First-principles data

SrY₂Si₃O₁₀ (#2)
functional: r2SCAN+rVV10
calculated VBM–CBM gap: 5.7 eV

double perovskite Ca₂InTaO₆
functional: HSE06
calculated VBM–CBM gap: 5.7 eV

K₂TlGdI₆ (#146)
functional: HSE06
calculated VBM–CBM gap: 3.8 eV

Sc₂ZrO₅ (#62)
functional: DD-r2SCANH with spin-orbit coupling
calculated VBM–CBM gap: 4.9 eV

Cu4TiTe4 (I-42m)
functional: r2SCAN
calculated VBM–CBM gap: 1.1 eV

defect chalcopyrite ZnGa2Te4 (I-4)
functional: r2SCANh
calculated VBM–CBM gap: 2.0 eV
measured: band gap = 1.35 eV (defect chalcopyrite, 298 K)

Sr₂Au₆Si₃ (#167), spin polarization neglected
functional: r2SCAN
calculated VBM–CBM gap: 0.0 eV

HfP (#225)
functional: r2SCAN
calculated VBM–CBM gap: 0.0 eV

Pb₃GeS₄ (#139)
functional: HSE06
calculated VBM–CBM gap: 0.5 eV

VZn2 (I4/mmm)
functional: r2SCAN+rVV10
calculated VBM–CBM gap: 0.0 eV

Sr₆CaSn(BO₃)₆ (#148)
functional: HSE06
calculated VBM–CBM gap: 5.9 eV

weberite-type Sm₃TaO₇ (#20)
functional: HSE06
remark: 4f levels left out
calculated VBM–CBM gap: 5.1 eV

Au₂O(SeO₃)₂ (#32)
functional: HSE06+D3
calculated VBM–CBM gap: 3.1 eV

Mn₈H₅ (#115)
functional: HSE06
calculated VBM–CBM gap: 0.0 eV

Ga2GeTe (I-42d), start: r²SCAN
functional: GW (G0W0 from r2SCAN)
calculated VBM–CBM gap: 1.3 eV

Zn5Te4Se (P3m1)
functional: DD-r2SCANH with spin-orbit coupling
calculated VBM–CBM gap: 1.4 eV

double perovskite La₂MgTiO₆
functional: HSE06
calculated VBM–CBM gap: 5.0 eV

KZnSb (#194)
functional: G0W0 with spin-orbit coupling
calculated VBM–CBM gap: 1.3 eV

KZnScTe₃ (#63)
functional: r2SCAN+rVV10
calculated VBM–CBM gap: 1.2 eV

K2SnP2S6 (P-3)
functional: HSE06
calculated VBM–CBM gap: 1.4 eV

Cu2MgGeTe4 (I-42m)
functional: HSE06
calculated VBM–CBM gap: 1.0 eV

Mg₃Se₂S (#36)
functional: r2SCAN
calculated VBM–CBM gap: 3.6 eV

CsIOF4 (Pnma)
functional: r2SCAN+rVV10
calculated VBM–CBM gap: 5.6 eV

CuZn2AlTe4 (I-42m)
functional: HSE06
calculated VBM–CBM gap: 2.2 eV

Ca₄Ta₂O₉ (#165)
functional: r2SCAN
calculated VBM–CBM gap: 5.1 eV

BaCaMgP₂ (#36)
functional: HSE06
calculated VBM–CBM gap: 1.4 eV

BiAsS3 (Pnma)
functional: HSE06+D3
calculated VBM–CBM gap: 1.7 eV

GaGe₂Sb (#122)
functional: r2SCAN+rVV10
calculated VBM–CBM gap: 0.1 eV

Bi₂TiO₅ (#36)
functional: r2SCANh
calculated VBM–CBM gap: 3.9 eV

Ga₂SnTe (#122)
functional: evGW0
calculated VBM–CBM gap: 0.6 eV

V4Ru5Zn (P4/mmm)
functional: r2SCAN
calculated VBM–CBM gap: 0.0 eV

In6TeO12 (R-3)
functional: DD-r2SCANH with spin-orbit coupling
calculated VBM–CBM gap: 3.9 eV